DFT results

ZnAgHf in P4/nmm, #129
functional: PBEsol
atomic volume: 17 Å^3/atom

LaPdPb in P31m, Mg substituting for Pb, 1 in 9
functional: vdW-DF2
remark: doubtful: it includes the strain energy of another functional's geometry
energy of substitution: -0.2 eV

CoTi2Ge in Pmc21, #26
functional: r2SCAN
formation enthalpy: -0.5 eV per atom

ZnHgCd2Te4 in P-42m, #111
functional: DD-PBE0
computed max. energy gap near EF: 0.927 eV
computed HOMO-LUMO gap: 0.927 eV

Mg2Co3Ga in P63/mmc, (10-10) surface, 12.6 Å film
functional: r2SCAN
average DOS within approximately ±0.2 eV of the Fermi level: 0.511 states/eV per atom
degree of spin polarisation around EF: -15.44 %
maximum spin magnetic moment on a single atom: 1.732 Bohr magnetons

AuK3Se2 in R-3c, #167, neutral Se antisite on the Au site, 24-atom supercell
functional: r²SCAN0
total spin magnetic moment of the cell: 1 Bohr magnetons

Sc2Au3In in P-3m1, neutral Au vacancy (next to 6 Au, 3 In and 5 Sc), 36-atom cell, from the pure elements
functional: r²SCAN+SOC
remark: doubtful: it includes the strain energy of another functional's geometry
ΔEf: 1.4 eV

MgAl2GeO6 in C2/c, (110) surface, 12.5 Å film
functional: HISS
computed bandgap energy: 4.5 eV